Simulation summary

Task: estimate the HSE06+BSE result for LiC2HO2 (P-1, no. 2) (remark: doubtful: the step to a band edge, which was taken from another method's bands, may not hold here).
Answer: photon energy of the first optically allowed exciton resonance 3.700 eV

Q: What does G0W0+BSE give for CaN2Cl2 (C2/m, no. 12) (+2.4% biaxial strain in (001), no Poisson relaxation)?
A: The photon energy of the first optically allowed exciton resonance is 7.816 eV and the index of refraction at 589 nm (excitons included) is 1.539.

Q: What does HSE06+BSE give for CaIn2TiO6 (R3)?
A: The photon energy of the first optically allowed exciton resonance is 3.968 eV and the index of refraction at 589 nm (excitons included) is 2.268.

Task: estimate the HSE06+BSE result for Ba2CdWO6 (I4/m) (at 6 GPa).
Answer: photon energy of the first optically allowed exciton resonance 4.218 eV and index of refraction at 589 nm (excitons included) 2.256

Q: What does HSE06+BSE give for zinc-blende BeS (F-43m) (-1% uniaxial strain along [001])?
A: The photon energy of the first optically allowed exciton resonance is 6.351 eV and the index of refraction at 589 nm (excitons included) is 2.502.

Q: What does G0W0+BSE give for SrCa2F6 (P-31m)?
A: The photon energy of the first optically allowed exciton resonance is 9.427 eV and the index of refraction at 589 nm (excitons included) is 1.429.

Task: estimate the G0W0+BSE result for MgS2 (Pa-3, no. 205) (biaxial ε_∥ = +1%, (001) plane) (remark: doubtful: the step to a band edge, which was taken from another method's bands, may not hold here).
Answer: photon energy of the first optically allowed exciton resonance 3.834 eV and index of refraction at 589 nm (excitons included) 2.331

Task: estimate the HSE06+BSE result for palmierite-type Ba3V2O8 (remark: doubtful: the result may have an error that comes from the set-up or the analysis).
Answer: photon energy of the first optically allowed exciton resonance 4.024 eV

Q: What does HSE06+BSE give for NH4Br (Imm2, no. 44) (remark: doubtful: the result may have an error that comes from the set-up or the analysis)?
A: The photon energy of the first optically allowed exciton resonance is 6.411 eV and the index of refraction at 589 nm (excitons included) is 1.652.
As measured, NH4Br (solid, Pm-3m) has a refractive index of 1.711 (at 589 nm, cubic).